First-principles data

Formula	System	Functional	Remark	Long-range migration barrier from the deepest site (charge +1) [eV]
H_i in amorphous InGaZnO$_4$ with a low mass density of 5.24 g/cm³	number of atoms: 168, sample index: 5	DD-PBE0	a learned potential made the glass; the activation energy is too high, to judge by measurements	1.37